Calculated properties

- O vacancy in the near-interface region of amorphous SiO$_2$ on a single MoS$_2$ layer, distance to interface 2 = 7.3 Å, in a-SiO$_2$, Si coordination number 2: r²SCAN+rVV10 (remark: one site in one model; a metastable level in HSE06; not converged with the cell's size; the same calculation in HSE06 missed its lab check) transition level above valence band of monolayer MoS2 (+2/+1) 1.05 eV